At the r²SCAN level, the Se 3d core level of MoSb2Se in P21/c (reference: 2H-NbSe2, in space group 194) shows a binding energy relative to the Fermi level of 54.41 eV, a ΔBE of 1.31 eV, an initial-state contribution to the core-level shift of 1.17 eV and a relaxation contribution to the binding energy shift of 0.14 eV.
At the r²SCAN level, the Au 4f photoelectron line of La2Au2Al in No. 12 (reference: gold, in space group 225) shows a binding energy relative to the Fermi level of 84.76 eV, a ΔBE of 0.76 eV, an initial-state contribution to the core-level shift of 0.89 eV and a relaxation contribution to the binding energy shift of -0.13 eV.
According to r²SCAN, the Co 2p photoelectron line of HfCo2Si2 in No. 139 (reference: CoTe2, in space group 164) has a binding energy relative to the Fermi level of 778.46 eV, a ΔBE of 0.40 eV, an initial-state contribution to the core-level shift of 0.54 eV and a relaxation contribution to the binding energy shift of -0.15 eV.
At the r²SCAN level, the Ni 2p photoelectron line of nickel digermanide in No. 64 (reference: NiAl, in space group 221) shows a binding energy relative to the Fermi level of 853.12 eV, a ΔBE of 0.32 eV, an initial-state contribution to the core-level shift of 0.39 eV and a relaxation contribution to the binding energy shift of -0.07 eV.